DFT results

1. In-Ga-Zn oxide (amorphous, 1:2:1 metal atomic ratio), O atom (bonded to 1 In and 2 Ga; 3.19 Å from the defect) at interstitial H (charge +1; as a hydroxyl; nearest metals Ga at 2.4 Å, Ga at 2.4 Å, Ga at 2.7 Å, Ga at 2.8 Å and Ga at 3.2 Å): r²SCAN (remark: such values missed their lab check; a learned potential made the glass; includes a lasting rearrangement of the glass) C_Q (e²qQ/h) of ¹⁷O 5.43 MHz, electric-field-gradient (EFG) asymmetry η 0.58
2. amorphous InGaZnO4 (cooled at 3 K/ps), O atom (bonded to 1 In, 2 Ga and 1 Zn at 1.84 to 2.26 Å), defect-free, quenched sample 7: LAK on r2SCAN geometries (remark: such values missed their lab check; a learned potential made the glass) C_Q (e²qQ/h) of ¹⁷O 1.91 MHz
3. In-Ga-Zn oxide (amorphous, 2:2:1 metal atomic ratio), O atom (bonded to 3 In and 1 Zn at 1.96 to 2.19 Å), undefected host, quenched structure no. 3: HSE06 on r2SCAN geometries (remark: such values missed their lab check; a learned potential made the glass) C_Q (e²qQ/h) of ¹⁷O 2.85 MHz
4. In-Ga-Zn oxide (amorphous, 5:1:3 metal atomic ratio), O atom (bonded to 2 In and 1 Ga at 1.91 to 2.15 Å), undefected host, quenched structure no. 3: r²SCAN (remark: such values missed their lab check; a learned potential made the glass) C_Q (e²qQ/h) of ¹⁷O 5.32 MHz, electric-field-gradient (EFG) asymmetry η 0.29
5. amorphous gallium-zinc oxide (1:1 Ga:Zn), O atom (neighbours Ga at 1.85 Å (which has 4 O), Ga at 1.87 Å (4 O), Zn at 2.00 Å (3 O), Zn at 2.43 Å (4 O); 3.48 Å from the defect) at an O vacancy (charge 0; the missing O was bonded to 2 Ga and 1 Zn; nearest metals Ga at 1.4 Å, Zn at 1.8 Å, Ga at 2.1 Å, Ga at 3.3 Å and Zn at 3.3 Å): r²SCAN (remark: such values missed their lab check; a learned potential made the glass; the sign means little, as η is near 1) C_Q (e²qQ/h) of ¹⁷O 3.39 MHz, electric-field-gradient (EFG) asymmetry η 0.87
6. In-Ga-Zn oxide (amorphous, 1:1:2 metal atomic ratio), O atom (bonded to 1 In, 1 Ga and 1 Zn; 2.68 Å from the defect) at an O vacancy holding one H (charge +1; as H on metal; the missing O was bonded to 2 Ga and 1 Zn; nearest metals Ga at 1.8 Å, Ga at 2.1 Å, Ga at 3.2 Å, Zn at 3.4 Å and Zn at 3.4 Å): r²SCAN (remark: such values missed their lab check; a learned potential made the glass; includes a lasting rearrangement of the glass) C_Q (e²qQ/h) of ¹⁷O -5.45 MHz, electric-field-gradient (EFG) asymmetry η 0.81
7. In-Ga-Zn oxide (amorphous, 1:3:2 metal atomic ratio), O atom (bonded to 2 Ga and 1 Zn at 1.87 to 2.04 Å), undefected host, quenched structure no. 2: r2SCAN with semicore states (remark: such values missed their lab check; a learned potential made the glass) C_Q (e²qQ/h) of ¹⁷O 5.45 MHz
8. In-Ga-Zn oxide (amorphous, 10:1:1 metal atomic ratio), O atom (bonded to 3 In and 1 Ga at 1.89 to 2.23 Å), undefected host, quenched structure no. 2: r2SCAN with semicore states (remark: such values missed their lab check; a learned potential made the glass; the sign means little, as η is near 1) C_Q (e²qQ/h) of ¹⁷O -1.68 MHz
9. In-Ga-Zn oxide (amorphous, 3:2:1 metal atomic ratio), O atom (bonded to 1 In and 2 Ga at 1.88 to 2.13 Å), undefected host, quenched structure no. 2: r²SCAN (remark: such values missed their lab check; a learned potential made the glass) C_Q (e²qQ/h) of ¹⁷O 3.55 MHz, electric-field-gradient (EFG) asymmetry η 0.22
10. In-Ga-Zn oxide (amorphous, 2:1:3 metal atomic ratio), O atom (bonded to 2 In and 2 Zn; 2.78 Å from the defect) at an O vacancy (charge 0; the missing O was bonded to 1 In and 2 Zn; nearest metals In at 1.2 Å, Zn at 2.3 Å, Zn at 2.4 Å, In at 3.0 Å and Zn at 3.1 Å): HSE06 on r2SCAN geometries (remark: such values missed their lab check; a learned potential made the glass; includes a lasting rearrangement of the glass) C_Q (e²qQ/h) of ¹⁷O 3.15 MHz
11. amorphous gallium-zinc oxide (1:2 Ga:Zn), O atom (bonded to 1 Ga and 2 Zn; to 1 Ga and 3 Zn without the defect; 2.79 Å from the defect) at an O vacancy holding one H (charge -1; as H on metal; the missing O was bonded to 4 Zn; nearest metals Zn at 1.6 Å, Zn at 1.8 Å, Zn at 1.9 Å, Zn at 2.1 Å and Zn at 2.9 Å): r²SCAN (remark: such values missed their lab check; a learned potential made the glass; it may ionize in a larger cell; metals trap two of the electrons, and in HSE06 such forms are almost never as stable as charge +1) C_Q (e²qQ/h) of ¹⁷O 4.27 MHz, electric-field-gradient (EFG) asymmetry η 0.20
12. In-Ga-Zn oxide (amorphous, 1:3:6 metal atomic ratio), O atom (bonded to 1 In and 2 Zn; 2.99 Å from the defect) at an O vacancy (charge 0; the missing O was bonded to 1 In, 2 Ga and 1 Zn; nearest metals Ga at 1.7 Å, Ga at 1.7 Å, Zn at 1.8 Å, In at 2.7 Å and Ga at 3.2 Å): r²SCAN (remark: such values missed their lab check; a learned potential made the glass; the sign means little, as η is near 1) C_Q (e²qQ/h) of ¹⁷O -3.44 MHz, electric-field-gradient (EFG) asymmetry η 0.93